First-principles data

| Formula | Space group | System | Method | Result |
|---|---|---|---|---|
| Mo4Ru6CoNi | Cm | - | HISS | N(E) within ~0.4 eV of EF 0.679 states/eV per atom |
| Ba2Ca2Hg4BiSb3 | Cm | - | PBEsol | N(E) within ~0.4 eV of EF 0.348 states/eV per atom |
| Zr10CrW | P-1 | ε_biax = +0.8% in the (001) plane | PBEsol | N(E) within ~0.4 eV of EF 1.367 states/eV per atom; E_strain 1.329 meV/atom; average in-plane normal stress (+ tensile, − compressive) 1.234 GPa |
| Cu2CdSnTe4 | P1 | - | EV93 | N(E) within ~0.4 eV of EF 0.322 states/eV per atom |